Simulation summary

compound; case; theory; remark; result
amorphous InGaZnO4; "Zn atom (neighbours O at 1.95, 2.02, 2.04 and 2.24 Å; H at 1.82 Å; nearest metal In at 2.93 Å; 1.82 Å from the defect) at an O vacancy holding two H (charge 0; as two H on metals; the missing O was bonded to 2 In, 1 Ga and 1 Zn; nearest metals In at 2.1 Å, Zn at 2.2 Å, Ga at 2.3 Å, In at 2.6 Å and Zn at 3.0 Å)"; HSE06 ΔSCF on r2SCAN geometries; "not checked against measurements; a learned potential made the glass"; EB(Zn 2p) − ⟨EB(Zn 2p, defect-free film)⟩ -0.42 eV
zinc(II) oxide; nitrogen–zinc complex (N_O–Zn_i), charge +1, atom: Zn with 4 O at 1.92 to 2.32 Å, 1 N at 2.03 Å and 5 Zn at 2.42 to 2.72 Å, part of the defect; PBEsol ΔSCF on r2SCAN geometries; such values missed their lab check, which had only other elements; Zn 2p XPS chemical shift relative to the defect-free host 1.24 eV
amorphous indium gallium zinc oxide with an atomic ratio of In:Ga:Zn = 1:1:4; "Zn atom (neighbours O at 1.91 and 1.93 Å; H at 1.64 Å; nearest metal Zn at 2.57 Å; 1.64 Å from the defect) at an O vacancy holding one H (charge -1; as H on metal; the missing O was bonded to 4 Zn; nearest metals Zn at 1.1 Å, Zn at 1.6 Å, Zn at 2.2 Å, Zn at 3.2 Å and Zn at 3.3 Å)"; r2SCAN ΔSCF; "not checked against measurements; a learned potential made the glass; metals trap two of the electrons, and in HSE06 such forms are almost never as stable as charge +1; includes a lasting rearrangement of the glass; without the cell's charged background, about 0.2 eV higher per unit of positive charge"; EB(Zn 2p) − ⟨EB(Zn 2p, defect-free film)⟩ 0.28 eV
amorphous InZnO_x (In/Zn = 1/3); "Zn atom (with a share of the trapped electrons; neighbours O at 1.95 and 1.96 Å; nearest metal In at 2.72 Å; 1.53 Å from the defect) at an O vacancy holding one H (charge -1; as H on metal; the missing O was bonded to 1 In and 3 Zn; nearest metals Zn at 1.5 Å, Zn at 2.0 Å, Zn at 2.1 Å, In at 2.1 Å and In at 3.5 Å)"; HSE06 ΔSCF on r2SCAN geometries; "not checked against measurements; a learned potential made the glass; it may ionize in a larger cell; metals trap two of the electrons, and in HSE06 such forms are almost never as stable as charge +1; without the cell's charged background, about 0.2 eV higher per unit of positive charge"; EB(Zn 2p) − ⟨EB(Zn 2p, defect-free film)⟩ 0.23 eV